Simulation summary

NaNdBiI (P4/mmm) by MACE-MPA-0 (machine-learned potential) => formation energy -1.02 eV/atom
InPbSe (R-3m) by r2SCAN+rVV10 (remark: doubtful: it includes the strain energy of another functional's geometry) => formation energy -0.22 eV/atom